## PuNi4Au (F-43m)
DFT (r2SCAN) results
magnetization M: 0.54 μB per atom

## EuPdSbO$_6$ (P$\bar{3}$1c, No. 163)
DFT (r2SCAN) results
opposite-spin valence band edge below the VBM: 0.18 eV
CBM offset between the two spin channels: 1.79 eV